Computed values

Within r2SCAN meta-GGA, an extra O atom in amorphous W64B20N16 (mean over cells) (remark: not checked against measurements; a most stable site has a host atom moved to another place, and a lower one may have been missed; an unconverged hop may be higher; a learned potential made the glass) is found to have a ZPE contribution to the diffusion activation energy of -0.02 eV.